amorphous indium-gallium oxide (3:1 In:Ga), In atom (bonded to 6 O at 2.11 to 2.24 Å), defect-free, melt-quenched sample 4 by HSE06 on r²SCAN geometries (remark: such values missed their lab check, which had only other elements; a learned potential made the glass) -> quadrupole coupling constant C_Q of ¹¹⁵In 175 MHz
low-density non-crystalline InGaZnO4 (mass density 5.24 g/cm³), In atom (bonded to 6 O at 2.09 to 2.24 Å), defect-free, melt-quenched sample 6 by LAK on r²SCAN geometries (remark: such values missed their lab check, which had only other elements; a learned potential made the glass) -> quadrupole coupling constant C_Q of ¹¹⁵In 143 MHz
a-In–Ga–Zn–O with cation ratio In:Ga:Zn = 10:1:1, In atom (neighbours O at 2.02, 2.09, 2.10 and 2.11 Å; nearest metal Zn at 3.36 Å; 2.11 Å from the defect) at an O vacancy (charge +2; the missing O was bonded to 3 In; nearest metals In at 2.1 Å, In at 2.3 Å, In at 2.5 Å, In at 2.9 Å and In at 3.4 Å) by LAK on r²SCAN geometries (remark: such values missed their lab check, which had only other elements; a learned potential made the glass) -> quadrupole coupling constant C_Q of ¹¹⁵In 541 MHz, quadrupolar asymmetry 0.39
amorphous indium-gallium oxide (1:2 In:Ga), In atom (bonded to 5 O and 1 H; to 5 O without the defect; 1.97 Å from the defect) at an O vacancy holding one H (charge +1; as H on metal; the missing O was bonded to 2 In and 1 Ga; nearest metals Ga at 1.9 Å, In at 2.2 Å, In at 2.4 Å, Ga at 3.0 Å and Ga at 3.4 Å) by DFT-r2SCAN (remark: such values missed their lab check, which had only other elements; a learned potential made the glass; the sign means little, as η is near 1) -> quadrupole coupling constant C_Q of ¹¹⁵In 206 MHz, quadrupolar asymmetry 0.92